Computed values

compound & space group & functional & remark & energy of formation [eV/atom] & measured \\
\hline
HfZrVN$_{2}$ & No. 160 & DFT-r2SCAN & - & -1.4 & - \\
BaZn2Sb & P4mm & DFT-r2SCAN & - & -0.3 & - \\
HfZr$_{2}$ & No. 191 & RPA@PBEsol & doubtful: it includes the strain energy of another functional's geometry & 0.0 & - \\
Ba$_{2}$Ca$_{2}$AgAu$_{3}$Bi$_{4}$ & No. 8 & DFT-PBEsol & - & -0.7 & - \\
Nb$_{2}$CoRh$_{5}$ & No. 139 & PET-OMat-S (machine-learned potential) & - & -0.4 & - \\
Rb$_{2}$Ga$_{2}$SiGe & No. 187 & DFT-PBEsol & - & -0.1 & - \\
Sr2Ag6AlGa3 & P-6m2 & PET-OMat-S (machine-learned potential) & - & -0.3 & - \\
SrGaTaS$_{5}$ & No. 15 & DFT-PBEsol & - & -1.1 & - \\
V4GeSn3 & P-43m & DFT-r2SCAN & not the ground state & 1.1 & - \\
BaCaSiS$_{4}$ & No. 11 & DFT-r2SCAN & - & -1.9 & - \\
LaAs$_{2}$P & No. 6 & DFT-r2SCAN & - & -0.9 & - \\
ScZrSnN & No. 186 & MS2 & doubtful: it includes the strain energy of another functional's geometry & -1.3 & - \\
Sr$_{2}$CdS$_{3}$ & No. 71 & DFT-r2SCAN & - & -1.9 & - \\
Mg$_{4}$LaY & No. 216 & DFT-HSE06 & - & -0.1 & - \\
Ca$_{3}$BeN$_{2}$O & No. 123 & MACE-MPA-0 (machine-learned potential) & - & -1.6 & - \\
InGaPAs & No. 17 & DFT-r2SCAN & - & -0.4 & - \\
Hg$_{6}$ZnS$_{2}$Se$_{5}$ & No. 160 & DFT (LDA) & doubtful: it includes the strain energy of another functional's geometry & -0.2 & - \\
TiNb$_{2}$MoN$_{4}$ & No. 25 & mBEEF & - & -1.1 & - \\
LaPt$_{2}$ZnSi$_{2}$ & No. 164 & r²SCAN+SOC & - & -0.9 & - \\
LaNi$_{4}$Cu & No. 216 & revTPSS & doubtful: it includes the strain energy of another functional's geometry & -0.1 & LaNi4Cu (P6/mmm): formation enthalpy = -143.1 kJ/mol (298 K) \\
PdTeSe & No. 31 & optB86b-vdW & - & -0.3 & - \\
Sc3GaO & Pm-3m & RPA@r²SCAN & - & -1.6 & - \\
LaGe$_{2}$TaO$_{8}$ & No. 119 & DFT-r2SCAN & - & -2.5 & - \\
Y$_{2}$CoPdC & No. 123 & optB88-vdW & - & -0.7 & - \\